{"compound": "tetragonal ZrTi₃Cu₂Au₆", "space_group": "#107", "method": "DFT (PBEsol)", "formation enthalpy [eV per atom]": -0.42}
{"compound": "Nb4Ru", "space_group": "C2/m", "method": "MACE-MPA-0 (machine-learned potential)", "G_VRH [GPa]": 63.48, "aggregate Young's modulus Y (VRH) [GPa]": 174.2, "ν_VRH": 0.372, "vL (polycrystal) [km/s]": 5.858, "transverse sound velocity vt of the polycrystalline aggregate [km/s]": 2.643, "Debye characteristic temperature from elastic data [K]": 343.2, "measured": "Nb0.8Ru0.2 (alloy, Im-3m): Debye temperature 330 K"}
{"compound": "trigonal Hf₂Zr₃CrN₆", "space_group": "#164", "system": "Nb_Zr center (site 2 of 2), site fraction 1/9", "method": "DFT (r2SCAN)", "DOS within ~0.4 eV of EF [states/eV per atom]": 0.307, "spin polarization near EF [%]": -9.15, "total spin moment per cell [μ_B]": 5.789, "maximum spin magnetic moment on a single atom [μ_B]": 2.223}
{"compound": "orthorhombic V₃SiC (110)", "space_group": "#63", "system": "8.6 Å thick", "method": "r2SCAN+rVV10", "DOS within ~0.2 eV of EF [states/eV per atom]": 0.703}
{"compound": "Sr2ZnGa4Al3", "space_group": "P-4m2", "system": "neutral Sr vacancy, 30-atom cell", "method": "DFT (r2SCAN)", "average outward movement of the atoms coordinating the defect site [Å]": -0.032, "max. displacement of host atoms [Å]": 0.112}
{"compound": "tetragonal Pd₂CuAl", "space_group": "#139", "method": "hybrid DFT (HSE06)", "DOS within ~0.4 eV of EF [states/eV per atom]": 0.199}
{"compound": "tetragonal Cs₂IrCl₄Br₂", "space_group": "#139", "method": "DFT (PBEsol)", "V/N [Å³/atom]": 30.1}
{"compound": "trigonal RhCu₂", "space_group": "#164", "method": "HSEsol", "DOS within ~0.4 eV of EF [states/eV per atom]": 0.453}
{"compound": "monoclinic Rh₄Ni", "space_group": "#12", "method": "PBEsol+DMFT", "max. long-lived d moment (PM state) [μ_B]": 0.291, "largest instantaneous d-electron local moment [μ_B]": 1.312, "quasiparticle mass enhancement": 1.437}
{"compound": "tetragonal V₂MoAu", "space_group": "#123", "system": "neutral vanadium-on-Au antisite defect, vs. pure elements, 32 atoms/cell", "method": "PET-OMAD-S (machine-learned potential)", "formation enthalpy [eV]": 0.09}
{"compound": "monoclinic Ba₂CaUO₆", "space_group": "#14", "method": "r2SCAN+D3(BJ)", "calculated smallest direct gap [eV]": 2.469}
{"compound": "Fe2CoSnN", "space_group": "P4/mmm", "system": "neutral Co-on-Sn antisite, 30-atom cell", "method": "DFT (PBEsol)", "DOS within ~0.4 eV of EF [states/eV per atom]": 0.857, "spin polarization near EF [%]": -24.52, "total spin moment per cell [μ_B]": 25.77, "maximum spin magnetic moment on a single atom [μ_B]": 1.956}
{"compound": "monoclinic Ba₂MgB₂S₆ (100)", "space_group": "#12", "system": "9.9 Å thick", "method": "HISS+SOC", "valence band maximum below the vacuum level [eV]": 5.20}
{"compound": "orthorhombic La₂Te₃MoO₁₂", "space_group": "#62", "system": "Bi_Te center (6-fold site), site fraction 1/12", "method": "hybrid DFT (HSE06)", "a [Å]": 7.433, "b-axis length [Å]": 11.72, "unit-cell parameter c [Å]": 13.70, "⟨dNN⟩ (dopant site, 2-fold coordination) [Å]": 2.036, "relative change in mean atomic volume [%]": 0.661}
{"compound": "orthorhombic Ce₂Si₇", "space_group": "#65", "system": "Ga_Si center (4-fold site), site fraction 1/28", "method": "HSEsol", "DOS within ~0.4 eV of EF [states/eV per atom]": 0.555}
{"compound": "orthorhombic Mg₂Zn₂S₃Se", "space_group": "#38", "method": "DFT (PBEsol)", "V/N [Å³/atom]": 21.7}